Q: What does rVV10 give for GeBi2Te4 (R-3m) (-3.6% uniaxial strain along [1-100], other dimensions held)?
A: The E_strained − E_unstrained is 10.71 meV per atom and the tension-positive uniaxial stress is -2.918 GPa.

Q: What does MACE-MPA-0 (machine-learned potential) give for La2Y2O (P4/mmm, #123) (remark: doubtful: the cell and its end members may not have kept one structure)?
A: The ΔE_mix vs. Pm-3m La4O and Pm-3m Y4O is -43.14 meV per atom.